C on Si's site near the interface of nitrided SiO2 on the polar faces of 4H-SiC, 0.7 Å into the 4H-SiC from interface 1, the Si face, (0001), of 4H-SiC against nitrided SiO2, at a site bonded to 3 C + 1 N / TASK (remark: one site in one model; a metastable level in HSE06; the same calculation in HSE06 missed its lab check) / transition level above valence band of 4H-SiC (0/-1) 2.31 eV / transition level above valence band of 4H-SiC (-1/-2) 2.77 eV